Q: What does DFT-r2SCAN give for niobium substituting for hafnium complexed with tin substituting for hafnium in monoclinic hafnium(IV) oxide (space group P21/c, #14) (defect charge of +1) (remark: such values missed their lab check, which had only other elements)?
A: The defect-induced change in the 4f binding energy of one hafnium atom 3.2 Å from the center of the defect (initial-state model, relative to the perfect crystal) is 0.33 eV and the defect-induced change in the 4f binding energy of one hafnium atom 4.4 Å from the center of the defect (initial-state model, relative to the perfect crystal) is 0.10 eV.

Task: estimate the DFT-r2SCAN result for lanthanum substituting for zirconium complexed with a missing oxygen atom in ordered Hf0.5Zr0.5O2 (space group Pc, #7) (polar orthorhombic phase, alternating Hf/Zr (001) layers, charge state -1, O site coordinated by 2 Zr (2.04–2.16 Å) and 1 Hf (2.13 Å)) (remark: such values missed their lab check, which had only other elements; the frozen core may make Hf's shifts 10 to 20% too large).
Answer: defect-induced change in the 4f binding energy of one hafnium atom 2.8 Å from the center of the defect (initial-state model, relative to the perfect crystal) -0.47 eV and defect-induced change in the 4f binding energy of one hafnium atom 3.4 Å from the center of the defect (initial-state model, relative to the perfect crystal) -0.27 eV